Calculated properties

SCAN predicts that Ru2O3 (space group C2/c) has a D(E) averaged from about 0.2 eV below to about 0.2 eV above EF of 0.624 states/eV per atom.

SOGGA predicts that Al1 Cu1 Ga1 (space group P4/nmm) has a D(E) averaged from about 0.2 eV below to about 0.2 eV above EF of 0.283 states/eV per atom, an orientationally averaged unscreened plasma frequency of 7.906 eV, a ħω_p,ab of 8.037 eV, a c-axis Drude plasma frequency of 7.636 eV, a ρ × λ (directional average) of 9.246 10⁻¹⁶ Ω m² and a basal-plane ρλ of 8.996 10⁻¹⁶ Ω m².

MS2 gives Ba1 Lu1 Te2 (space group R-3m) a D(E) averaged from about 0.2 eV below to about 0.2 eV above EF of 0.440 states/eV per atom and an average Fermi velocity of 5.927 10⁵ m/s.

r2SCAN+rVV10 gives TiSn2Se6 (space group C2/m) (on the lattice of ZrSn2Se6) a D(E) averaged from about 0.2 eV below to about 0.2 eV above EF of 0.122 states/eV per atom.

r2SCAN gives Ge3C (space group R3m) a D(E) averaged from about 0.2 eV below to about 0.2 eV above EF of 0.112 states/eV per atom.

r2SCAN predicts that Sc2AuGa3 (space group P3m1) has a D(E) averaged from about 0.2 eV below to about 0.2 eV above EF of 0.224 states/eV per atom.

OFR2 gives N3 Nb1 Ta2 (space group Amm2) a D(E) averaged from about 0.2 eV below to about 0.2 eV above EF of 0.042 states/eV per atom.

r2SCAN+SOC predicts that RuB (space group P63/mmc) has a D(E) averaged from about 0.2 eV below to about 0.2 eV above EF of 0.741 states/eV per atom and an average Fermi velocity of 3.957 10⁵ m/s.

LAK predicts that GaCu3 (space group Pm-3m) has a D(E) averaged from about 0.2 eV below to about 0.2 eV above EF of 0.285 states/eV per atom and an average Fermi velocity of 11.28 10⁵ m/s.

PBEsol predicts that YNi4Sn (space group Cmmm) (on the lattice of YNi4Ge) has a D(E) averaged from about 0.2 eV below to about 0.2 eV above EF of 0.651 states/eV per atom.

LDA predicts that Ti4SiC2Sb (space group P-6m2) has a D(E) averaged from about 0.2 eV below to about 0.2 eV above EF of 0.478 states/eV per atom.

rev-vdW-DF2 predicts that Sc2Ge (space group P4/nmm) (on the lattice of Ti2Ge) has a D(E) averaged from about 0.2 eV below to about 0.2 eV above EF of 0.648 states/eV per atom.

r2SCAN predicts that Heusler YAu2In (space group Fm-3m) has a D(E) averaged from about 0.2 eV below to about 0.2 eV above EF of 0.403 states/eV per atom, an orientationally averaged unscreened plasma frequency of 6.360 eV and a ρ × λ (directional average) of 11.79 10⁻¹⁶ Ω m².

r2SCAN gives Ag1 Au1 In4 (space group P4/mmm) a D(E) averaged from about 0.2 eV below to about 0.2 eV above EF of 0.358 states/eV per atom, an orientationally averaged unscreened plasma frequency of 7.547 eV, a ħω_p,ab of 7.586 eV, a c-axis Drude plasma frequency of 7.469 eV, a ρ × λ (directional average) of 11.16 10⁻¹⁶ Ω m² and a basal-plane ρλ of 11.06 10⁻¹⁶ Ω m².

r2SCAN+rVV10 gives Ti2AuAg3 (space group P4mm) a D(E) averaged from about 0.2 eV below to about 0.2 eV above EF of 0.449 states/eV per atom, a spin polarization near EF of 35.36 % and a highest spin moment of any atom of 0.577 μ_B.

HSE06 gives Ni2Al3 (space group P63/mmc) (on the lattice of Ni2Si3) a D(E) averaged from about 0.2 eV below to about 0.2 eV above EF of 0.349 states/eV per atom.

HSEsol gives Cr1 Ni5 (space group Cmmm) (remark: doubtful: the cell isn't fully relaxed) a D(E) averaged from about 0.2 eV below to about 0.2 eV above EF of 0.359 states/eV per atom, a spin polarization near EF of -9.31 % and a highest spin moment of any atom of 3.223 μ_B.

PBEsol predicts that Au1 Ru2 Y3 (space group P4/mmm) (remark: doubtful) has a D(E) averaged from about 0.2 eV below to about 0.2 eV above EF of 0.498 states/eV per atom.

N12 predicts that Ni2B (dinickel boride) (space group P-62m) has a D(E) averaged from about 0.2 eV below to about 0.2 eV above EF of 0.581 states/eV per atom.

optB88-vdW gives B5 N2 P2 Sb1 (space group R3m) (remark: doubtful) a D(E) averaged from about 0.2 eV below to about 0.2 eV above EF of 0.142 states/eV per atom.

HSE06 predicts that BaPdSiGe2 (space group I4mm) (+1% biaxial strain in the (100) plane) has a D(E) averaged from about 0.2 eV below to about 0.2 eV above EF of 0.324 states/eV per atom, an energy difference ΔE with respect to the unstrained lattice of 1.487 meV atom⁻¹ and a half-trace of the in-plane stress tensor (compression negative) of 1.190 GPa.

OFR2 gives Al4 Cu2 Pt1 (space group Cmmm) a D(E) averaged from about 0.2 eV below to about 0.2 eV above EF of 0.187 states/eV per atom.

PBEsol predicts that La2InFeO6 (space group R-3) (on the lattice of La2GaFeO6) has a D(E) averaged from about 0.2 eV below to about 0.2 eV above EF of 0.614 states/eV per atom, a spin polarization near EF of -99.99 % and a highest spin moment of any atom of 0.862 μ_B.

SCAN gives Au3 In3 Pd2 (space group P-62m) a D(E) averaged from about 0.2 eV below to about 0.2 eV above EF of 0.233 states/eV per atom.